Simulation summary

With PBE, we obtain for Mg4Zn3O7 (R3m) (at a pressure of 4 GPa) a lattice constant a of 3.009 Å, a lattice constant c of 51.50 Å, a density of 5.001 g/cm³, a mean distance to the nearest neighbour of 2.117 Å, a shortest distance from O to its first shell of neighbours of 2.100 Å and a longest distance from O to its first shell of neighbours of 2.153 Å.